Computed values

Mn₂P₂S₃Se₃ (space group Cm), biaxial ε_∥ = -0.5%, (001) plane
functional: LDA+U
magnetic moment per atom: 0.00 μB/atom

yttrium lutetium aluminum nitride (YLu₂AlN₄) (space group R3m)
functional: optB86b-vdW
remark: doubtful: the gap is so narrow that the bands may be inverted
orientationally averaged effective hole mass (harmonic average): 0.378 m0

lithium niobium osmium oxide (Li₂NbOsO₆) (space group R3), biaxial ε_∥ = -2.4%, (0001) plane
functional: WC
electronic density of states near the Fermi level (within about 0.2 eV): 0.414 states/eV per atom
spin polarisation of the electronic states near the Fermi level: 42.29 %
highest spin moment of any atom: 1.119 Bohr magnetons

Al₃P₂As (space group P3m1)
functional: PBE
orientationally averaged effective hole mass (harmonic average): 0.308 m0
G_VRH: 45.87 GPa
Young's modulus E in the Hill approximation: 114.6 GPa
single-crystal elastic constant C11: 145.6 GPa
single-crystal elastic constant C12: 45.99 GPa

Zr₂GeSiO₈ (space group I4̄), biaxial ε_∥ = -1.5%, (110) plane
functional: PBE
c-axis lattice parameter: 10.50 Å
density ρ: 5.556 g/cm³
average nearest-neighbor distance: 1.793 Å
shortest Si nearest-neighbour distance: 1.664 Å
longest Si–neighbour distance in the first coordination sphere: 1.676 Å
strain along the (110) plane normal: 1.266 %

Ti₂MoS₂Se₄ (space group P3m1)
functional: PBE
electronic density of states near the Fermi level (within about 0.2 eV): 0.308 states/eV per atom

W₂Zr₂S₃Se₅ (space group P3m1)
functional: GFN1-xTB (tight binding)
remark: doubtful: it relaxed to a cell whose proportions differ from the given one's by over 8%
single-crystal elastic constant C33: 76.57 GPa
single-crystal elastic constant C44: 8.23 GPa

barium lead hafnium oxide (BaPbHf₂O₆) (space group P4/mmm)
functional: PBEsol
mean atomic volume: 14.1 Å3/atom